DFT results

Q: What does PET-OMAD-S (machine-learned potential) give for stannite-type Ag2ZnSnS4 ((001) in-plane biaxial strain of +0.5%) (remark: without LO-TO splitting)?
A: The highest optical phonon frequency at Γ is 327 cm-1.

Task: estimate the PET-OMat-S (machine-learned potential) result for TaNiTi2 (P4/mmm) (remark: without LO-TO splitting).
Answer: highest optical phonon frequency at Γ 255 cm-1

Task: estimate the DFT (LDA) result for β-SrBr2 (remark: without LO-TO splitting).
Answer: highest optical phonon frequency at Γ 120 cm-1

Task: estimate the DFT-PBEsol result for BeCuGaSe3 (Cm) (remark: without LO-TO splitting).
Answer: highest optical phonon frequency at Γ 516 cm-1

Task: estimate the DFT-r2SCAN result for Mg3BeSe2Te2 (R3m) (remark: without LO-TO splitting).
Answer: highest optical phonon frequency at Γ 462 cm-1

Q: What does PET-OMAD-S (machine-learned potential) give for SnPb2SSe2 (P-3m1) (remark: without LO-TO splitting)?
A: The highest optical phonon frequency at Γ is 187 cm-1.

Q: What does rVV10 give for Sn2Ge3SeTe4 (R3m) (remark: without LO-TO splitting)?
A: The highest optical phonon frequency at Γ is 163 cm-1.

Q: What does PET-OMat-S (machine-learned potential) give for LuAg2GaS4 (I-4) (remark: without LO-TO splitting)?
A: The highest optical phonon frequency at Γ is 334 cm-1.

Task: estimate the r2SCAN+D4 result for K3Li3P2 (R-3m) (remark: without LO-TO splitting).
Answer: highest optical phonon frequency at Γ 567 cm-1

Q: What does PET-OMat-S (machine-learned potential) give for GaAlN2 (I-42d) (-2.25% equibiaxial strain in (001), other strain components zero) (remark: without LO-TO splitting)?
A: The highest optical phonon frequency at Γ is 747 cm-1.

Q: What does DFT-PBEsol give for NbRuAs (F-43m) (remark: without LO-TO splitting)?
A: The highest optical phonon frequency at Γ is 248 cm-1.

Q: What does DFT-HSE06 give for Ag2CdSiS4 (Pmn2_1) (+1.2% shear deformation between [010] and [100]) (remark: without LO-TO splitting)?
A: The highest optical phonon frequency at Γ is 528 cm-1.

Q: What does DFT-r2SCAN give for Bi2S3 (R-3c) (remark: without LO-TO splitting)?
A: The highest optical phonon frequency at Γ is 288 cm-1.

Q: What does DFT-HSE06 give for Ba2IrZnO6 (Fm-3m) (P = 12 GPa) (remark: not the ground state; without LO-TO splitting)?
A: The highest optical phonon frequency at Γ is 837 cm-1.

Q: What does optB88-vdW give for L11 PtCu (R-3m) ((11-20) in-plane biaxial strain of +4.5%) (remark: without LO-TO splitting)?
A: The highest optical phonon frequency at Γ is 185 cm-1.

Q: What does DFT-PBEsol give for CsI2 (C2/m) (remark: without LO-TO splitting)?
A: The highest optical phonon frequency at Γ is 160 cm-1.